{"compound": "Bi2RuFeO6", "space_group": "R3", "system": "+0.8% biaxial strain in the (0001) plane", "method": "DFT (PBE)", "lattice parameter a [Å]": 5.710, "lattice constant c [Å]": 13.68, "crystallographic density D_x [g/cm3]": 8.649, "mean distance to the closest neighbouring atom [Å]": 2.093, "d_min(Fe–first shell) [Å]": 1.994, "largest Fe–ligand distance in the first coordination shell [Å]": 2.190}
{"compound": "Nb2 O9 Pb3 Zr1", "space_group": "P4/mmm, tetragonal", "system": "(001) plane strained biaxially by -2%", "method": "r2SCAN meta-GGA", "lattice parameter a [Å]": 4.008, "lattice constant c [Å]": 12.47, "crystallographic density D_x [g/cm3]": 8.643, "mean distance to the closest neighbouring atom [Å]": 2.180, "d_min(Zr–first shell) [Å]": 2.004, "largest Zr–ligand distance in the first coordination shell [Å]": 2.137}
{"compound": "Nb1 Ti1", "space_group": "Pm-3m, cubic", "method": "DFT (PBEsol)", "lattice parameter a [Å]": 3.223, "crystallographic density D_x [g/cm3]": 6.982, "mean distance to the closest neighbouring atom [Å]": 2.791}
{"compound": "ordered BaZr0.5Ti0.5O3", "space_group": "P4/mmm, tetragonal", "system": "(001) plane strained biaxially by -1.5%", "method": "DFT (PBEsol)", "lattice parameter a [Å]": 4.044, "lattice constant c [Å]": 8.216, "crystallographic density D_x [g/cm3]": 6.300, "mean distance to the closest neighbouring atom [Å]": 2.163, "d_min(Ti–first shell) [Å]": 1.958, "largest Ti–ligand distance in the first coordination shell [Å]": 2.022}